Computed values

HSE06 predicts that rhombohedral Ca2TeI2 (R-3m) has a theoretical minimum direct energy gap of 4.208 eV.